DFT results

Task: estimate the r2SCAN meta-GGA result for EuOH (space group R-3m) (remark: without LO-TO splitting).
Answer: highest zone-center phonon 942 cm⁻¹

Task: estimate the DFT (PBEsol) result for Cu2SrO2 (space group I41/amd) (remark: without LO-TO splitting).
Answer: highest zone-center phonon 612 cm⁻¹

Q: What does r2SCAN meta-GGA give for SnCdAgNaS4 (space group I-4) (remark: without LO-TO splitting)?
A: The highest zone-center phonon is 342 cm⁻¹.

Q: What does r2SCAN meta-GGA give for In2Mg (space group C2/c) (remark: doubtful; without LO-TO splitting)?
A: The highest zone-center phonon is 183 cm⁻¹.

Q: What does DFT (PBEsol) give for TiNa2F6 (space group P-31m) (remark: without LO-TO splitting)?
A: The highest zone-center phonon is 590 cm⁻¹.

Q: What does DFT (PBEsol) give for Sn2Ge4SiC (space group Fmm2) (+1.6% strain applied along the [001] axis) (remark: without LO-TO splitting)?
A: The highest zone-center phonon is 545 cm⁻¹.

Q: What does DFT (PBEsol) give for VP (space group Cmcm) (remark: without LO-TO splitting)?
A: The highest zone-center phonon is 482 cm⁻¹.

Task: estimate the PET-OMat-S (machine-learned potential) result for AgCsBr2 (space group R-3m) (remark: without LO-TO splitting).
Answer: highest zone-center phonon 109 cm⁻¹

Task: estimate the PET-OMAD-S (machine-learned potential) result for Cs4TlI4Cl (space group I4) (+1.6% uniaxial strain along [100], other dimensions held) (remark: without LO-TO splitting).
Answer: highest zone-center phonon 113 cm⁻¹

Task: estimate the rVV10 result for SnGeS2 (space group Pm) (remark: without LO-TO splitting).
Answer: highest zone-center phonon 258 cm⁻¹

Q: What does DFT (PBEsol) give for Pb2CdS2Se (space group Cm) (remark: without LO-TO splitting)?
A: The highest zone-center phonon is 256 cm⁻¹.

Task: estimate the DFT (PBEsol) result for Al3Fe2 (space group P-3m1) (cell parameters taken from Fe2Ga3) (remark: without LO-TO splitting).
Answer: highest zone-center phonon 402 cm⁻¹

Task: estimate the MEAM (force field) result for D022 VNi3 (space group I4/mmm) (remark: without LO-TO splitting).
Answer: highest zone-center phonon 426 cm⁻¹

Task: estimate the PET-MAD-S 1.6+D3(BJ) (machine-learned potential) result for HgCd4Te5 (space group R3m) (remark: without LO-TO splitting).
Answer: highest zone-center phonon 162 cm⁻¹

Q: What does DFT (PBEsol) give for SnSrNa2S4 (space group I-42m) (remark: without LO-TO splitting)?
A: The highest zone-center phonon is 336 cm⁻¹.

Q: What does PET-OMat-S (machine-learned potential) give for TiNiAs (space group P63/mmc) (on the lattice of HfNiAs) (remark: without LO-TO splitting)?
A: The highest zone-center phonon is 319 cm⁻¹.